Task: estimate the DFT-PBEsol result for polar orthorhombic HfO₂ (Pca2₁) with N on 3.12% of anion sites, charge-compensated by vacancies on 1.56% of O sites (epitaxial (111) film, in-plane biaxial strain of -2%, Hf₃₂O₆₁N₂ supercell) (remark: not checked against measurements).
Answer: lattice parameter a 5.188 angstrom, cell parameter b 4.984 angstrom and unit-cell edge c 5.031 angstrom

Task: estimate the PBEsol on HSE06 geometries result for the nitrogen-vacancy pair (N_{O}–V_{O}) in Si₂N₂O (disilicon dinitride oxide) (Cmc2₁) (net charge +2, electron spin 1/2, roughly Cs local symmetry).
Answer: net unpaired spin on all nitrogen atoms combined 0.96 electrons, net unpaired spin on all oxygen atoms combined 0.03 electrons and net unpaired spin on all silicon atoms combined 0.01 electrons

Task: estimate the r²SCAN+SOC result for ZrTe (zirconium monotelluride) (P-6m2) (r2SCAN-optimized geometry) (remark: its Fermi surface is small, so slight doping could change this greatly).
Answer: Fermi velocity averaged over the Fermi surface 3.28 ×10⁵ m/s

Task: estimate the DFT-r2SCAN result for an O atom (bonded to 4 In; 2.77 Å from the defect) at interstitial H (charge +1; as a hydroxyl; nearest metals In at 2.6 Å, In at 2.7 Å, In at 2.8 Å, In at 2.9 Å and In at 3.1 Å) in amorphous In₂O₃ (remark: not checked against measurements; a learned potential made the glass; without the cell's charged background, about 0.2 eV higher per unit of positive charge; with the core hole its sign may differ).
Answer: initial-state contribution to the O 1s binding energy shift from the average over O atoms in the defect-free film 0.55 eV and ΔEB(O 1s, initial state) with respect to the same site in the defect-free cell 0.08 eV

Task: estimate the r²SCAN+rVV10//rev-vdW-DF2 result for the reaction Pt(CH3)2(cod)(g) + 1/2 Si2Cl6(g) → PtSi(s) + CH2CHCCH(g) + 1/2 C2H4(g) + 3/2 C2H2(g) + 2 CH3(g) + 3 HCl(g) (cod: 1,5-cyclooctadiene) (remark: this method missed its lab check, putting depositions too far uphill).
Answer: reaction energy (electronic) 10.87 eV, Gibbs free energy of reaction at 200 °C and 1 bar partial pressure of each gas 4.90 eV, Gibbs free energy of reaction at 300 °C and 1 bar partial pressure of each gas 3.84 eV and Gibbs free energy of reaction at 400 °C and 1 bar partial pressure of each gas 2.77 eV

Q: What does ωB97M-V//r²SCAN+rVV10 give for the reaction O-H* + MoOCl4 → O-MoCl4(OH)* on amorphous MoO₃ with 4.1 OH/nm² (model of the native oxide on Mo) (supercell area of 1.46 nm²) (remark: not checked against measurements; one patch of a glass that a learned potential made)?
A: The reaction energy with the products still adsorbed, referenced to the separated reactants is 0.20 eV.

Task: estimate the r²SCAN-D4//ωB97X-D3(BJ) result for gaseous BCl2(OSiMe3) (name: dichloro(trimethylsiloxy)borane) (remark: not checked against measurements; the ion is at best metastable; a dipole-bound anion wouldn't show in this basis).
Answer: EA_adiab -0.02 eV

Task: estimate the DFT-HSE06 result for a-HfO₂/a-InGaZn₄O₇ interface with a nearby oxygen vacancy (d = 5.5 Å from interface 1 into a-InGaZn₄O₇, first shell 1 In / 3 Zn) (remark: one site in one model).
Answer: net spin polarization N↑ − N↓ in charge state +2 0.00 μB and shortest interatomic distance across the vacant site, Zn-In, for charge state q = +2 3.45 angstrom

Task: estimate the optB88-vdW//r²SCAN+rVV10 result for the reaction [C5H7O2]* + Mo(MeCp)(CO)2(NO) → [C5H7O2]Mo(MeCp)(CO)(NO)* + CO (Mo(MeCp)(CO)2(NO) = dicarbonyl(methylcyclopentadienyl)(nitrosyl)molybdenum) at a full inhibitor layer of acetylacetone (enol) (bound by Hacac → C5H7O2* + ½ H2; 2.7 per nm²) on W(110) (clean surface) (supercell area of 1.48 nm²) (remark: not checked against measurements; a spectator ligand has slipped on or left its metal; an unconfirmed saddle).
Answer: ΔETS (vs. separated reactants) 1.87 eV and energy barrier with respect to the adsorbed state 2.57 eV

Task: estimate the r²SCAN+rVV10 result for W adatom on free-standing graphene with a divacancy having 4 edge C atoms substituted by N (remark: not checked against measurements; leaving the opening costs more).
Answer: penetration barrier through the sheet from the landing site 0.41 eV

Task: estimate the ωB97M-V//ωB97X-D3(BJ) result for gaseous SiF2(SMe) (name: difluoro(methanethiolato)silicon) (remark: not checked against measurements).
Answer: IP_vert 8.67 eV, adiabatic ionization energy 7.43 eV, EA_v 1.46 eV, EA_adiab 2.34 eV and anion VDE 2.98 eV

Q: What does LAK + Landauer transport give for Ta at the Σ5 (001) twist grain boundary in bcc Mo (substituting for Mo, 2.01 solute atoms per nm²) (remark: the same calculation in r2SCAN missed its lab check on pure metals' clean boundaries; may not be converged)?
A: The segregation-induced change in GB specific resistance is 0.070 fΩ m², the specific resistance is 1.26 fΩ m², the ⟨R⟩, average electron reflection probability is 60.0 % and the Landauer conductance divided by cross-sectional area is 0.4780 ×10¹⁵ S/m².

Q: What does HSE06 (relaxed in HSE06) give for a substitutional chlorine impurity (Cl_O) in an amorphous oxide of In and Ga in the atomic ratio 1:5 (in place of an O atom that had three Ga nearest neighbors at 1.87, 1.91 and 1.92 Å) (remark: a learned potential made the glass; not checked against measurements; one site in one model)?
A: The reaction energy Er for occupying the vacant O site from ½Cl₂ (charge state going from 0 to +1, electron chemical potential at the CBM, negative if downhill) is -1.43 eV and the reaction energy Er for occupying the vacant O site from ½Cl₂ (charge state going from +2 to +1, electron chemical potential at the CBM, negative if downhill) is -1.17 eV.

Q: What does PBE0-D3(BJ)//ωB97X-D3(BJ) give for the gas-phase reaction MoOF4 + Si(OH)2(OSiH3)2 → Mo(OSi(OH)(OSiH3)2)(OH)F4 (second reactant: a molecular model of a geminal silanol; surface modeled: silica) (remark: not checked against measurements)?
A: The activation enthalpy at 298 K relative to the separated reactants on the singlet surface is 78.4 kJ mol⁻¹.

Task: estimate the HSE06 (relaxed in HSE06) result for an interstitial O2 molecule in amorphous Ga-Zn oxide (Ga:Zn = 2:1) (at a site beside a void where it rests at charge 0 as a triplet O2 molecule, with O bonded to Zn at 2.34 Å, and O bonded to no metal) (remark: a learned potential made the glass; not checked against measurements, and a related check on crystals missed; one site in one model).
Answer: (-2/-1) defect level below the bottom of the conduction band 0.70 eV

Task: estimate the B3LYP-D4/C-PCM result for the first transition state in the aqueous cleavage of the Si-N bond of Si(OSiH3)2(NH2)-NHSiH3 (a cluster model of silicon oxynitride) by HF2⁻ (3 further explicit waters, etchant at 1 mol/L, associative path; at this point: Si-F forms).
Answer: Si–N distance to the leaving group 1.688 angstrom, imaginary-mode frequency νi (magnitude) 57 cm^-1, internuclear distance of the nascent Si–F bond 2.600 angstrom and bond angle between the attacking and departing groups 75 °